How well do first-principles methods describe HoRh4B4 (P42/nmc)?

Longitudinal speed of sound
- calculated, r2SCAN meta-GGA: 6.22 km/s
- lab: 5.4 km/s (polycrystal, ultrasonic pulse echo)